Task: estimate the HSE06@PBE result for Li$_2$O$_6$WZr (R3) (biaxial ε$_∥$ = -4.5%, (0001) plane).
Answer: computed lowest direct band-gap energy E$_{dir}$ 4.997 eV

Q: What does HSE06@PBE give for CdK$_2$O$_6$Se$_2$ (R$\bar{3}$m) (+1% biaxial strain in (0001), no Poisson relaxation)?
A: The computed lowest direct band-gap energy E$_{dir}$ is 5.194 eV.

Task: estimate the RPBE result for SiGe (P-3m1) (remark: doubtful: the gap is so narrow that the bands may be crossed or inverted).
Answer: computed lowest direct band-gap energy E$_{dir}$ 0.054 eV

Task: estimate the DFT (LDA) result for a sheet of Ga$_2$Ge$_2$S$_5$ (in the Sc$_2$Ge$_2$S$_5$ lattice) (remark: doubtful: the gap is so narrow that the bands may be crossed or inverted).
Answer: computed lowest direct band-gap energy E$_{dir}$ 0.796 eV

Q: What does HSEsol give for Ge?
A: The computed lowest direct band-gap energy E$_{dir}$ is 0.257 eV.

Q: What does DFT-HSE06 give for brookite TiO2 (Pbca) (+1.5% biaxial strain in the (100) plane)?
A: The computed lowest direct band-gap energy E$_{dir}$ is 3.931 eV.
Experiment gives unstrained TiO2 (brookite, Pbca) a band gap of 3.0 eV.

Q: What does DFT-HSE06 give for In2O3 (C2/m)?
A: The computed lowest direct band-gap energy E$_{dir}$ is 2.571 eV.
Experiment gives In2O3 (cubic, Ia-3) a band gap of 2.8 eV.

Task: estimate the DFT-PBE result for Br$_6$PTl$_3$ (Fm$\bar{3}$m) (pressure: 1 GPa).
Answer: computed lowest direct band-gap energy E$_{dir}$ 0.397 eV